Compound	Space group	Method	Remark	ΔE_mix vs. P3m1 In2Ga2SSe3 and P3m1 In2Al2SSe3 [meV/atom]
In4Al3GaS2Se6	P3m1	B3LYP	doubtful: it includes the strain energy of another functional's geometry	-4.374